First-principles data

compound  symmetry  functional  energy of formation [eV per atom]
trigonal KCeVCl6 (potassium cerium vanadium chloride)  P-31c  r²SCAN+U+rVV10  -2.18
hexagonal AcSeF  P6_3/mmc  DFT-r2SCAN  -3.42
orthorhombic GdAuOSe  Cmme  DFT-r2SCAN  -2.08
BaTe3S6  Cmc21  r²SCAN+rVV10  -0.48
trigonal NaSrVF6 (sodium strontium vanadium fluoride)  P312  r²SCAN+U  -3.52
trigonal Sc4Ga2CN  P-3m1  DFT-r2SCAN  -0.98
SrMg2Au2Ge2  R-3m  DFT-r2SCAN  -0.57
orthorhombic YPd5P2 (yttrium palladium phosphide)  Immm  DFT-r2SCAN  -0.78